Computed values

tetragonal Cd₂OSe in I4̄2d by r²SCAN => lattice constant a 5.608 Å, lattice constant c 10.96 Å, density 6.159 g/cm³, mean distance to the nearest neighbour 2.320 Å
hexagonal CoRuTa in P6₃/mmc by HSE => density of states within about 0.2 eV of the Fermi level 0.365 states/eV per atom, shear modulus (Hill average) 132.0 GPa, Young's modulus (Hill average) 344.1 GPa, elastic constant C11 519.2 GPa, elastic constant C12 205.1 GPa, elastic constant C13 169.7 GPa
trigonal Bi₂Se₆Sr in P3̄1m by SCAN => volume 32 Å³ per atom
rhombohedral MoS₂ in R3̄m, lattice fixed to that of HfS₂ by rVV10 => calculated band gap 0.0 eV